{"formula": "ScHfAg", "sg": "Pnma", "case": "(001)-oriented surface, slab thickness = 6.0 Å", "xc": "rMS-RPBEl", "computed VBM–CBM gap [eV]": 0.00}
{"formula": "Mg5Ag2Zn", "sg": "Pbam", "case": "Cu on the Zn site (CuZn), site fraction 1/4", "xc": "r2SCAN+D3(BJ)-ATM", "D(E) averaged from about 0.4 eV below to about 0.4 eV above E_F [states/eV per atom]": 0.278}
{"formula": "VBiO3", "sg": "Pnma", "case": "(100) surface, 11.2 Å film", "xc": "HSE12", "maximum local spin moment [μ_B]": 1.628}
{"formula": "LaIrPtSi2", "sg": "P4/nmm", "xc": "DFT (PBEsol)", "lowest zone-centre optic mode frequency (negative when imaginary) [cm⁻¹]": 76.04}
{"formula": "TiMnTe8", "sg": "P422", "xc": "hybrid DFT (HSE06)", "remark": "doubtful: it relaxed to a cell whose proportions differ from the given one's by over 8%", "formation energy [eV/atom]": -0.28}
{"formula": "Th2Pd2In", "sg": "P4/mbm", "case": "(100)-oriented surface, slab thickness = 3.9 Å", "xc": "PET-MAD-S 1.6 (machine-learned potential)", "specific surface energy [J m-2]": 1.49}
{"formula": "K2CuIrH6", "sg": "P-3m1", "case": "(11-20)-oriented surface, slab thickness = 5.6 Å", "xc": "DFT-LDA", "ionization potential [eV]": 3.50}
{"formula": "Sc3RhGaAl2Sn2", "sg": "Amm2", "case": "(010)-oriented surface, slab thickness = 17.9 Å", "xc": "PET-OMat-S (machine-learned potential)", "specific surface energy [J m-2]": 0.96}
{"formula": "Zn2SeTe", "sg": "Cm", "case": "(010)-oriented surface, slab thickness = 4.1 Å", "xc": "DFT (r2SCAN)", "specific surface energy [J m-2]": 0.28}
{"formula": "CrZrTaC3", "sg": "Imm2", "case": "(010)-oriented surface, slab thickness = 8.9 Å", "xc": "DFT (PBEsol)", "D(E) averaged from about 0.2 eV below to about 0.2 eV above E_F [states/eV per atom]": 0.557, "spin polarization near the Fermi level [%]": 46.22, "maximum local spin moment [μ_B]": 1.639}
{"formula": "KFeAgF6", "sg": "C2", "case": "(100)-oriented surface, slab thickness = 8.8 Å", "xc": "hybrid DFT (HSE06)", "⟨d_NN⟩ [angstrom]": 1.994, "slab thickness between the outermost nuclei [angstrom]": 7.814, "shortest nearest-neighbor distance [angstrom]": 1.810}
{"formula": "Sc2PdCu2", "sg": "I4/mmm", "xc": "DFT (PBEsol)", "incompressibility [GPa]": 119}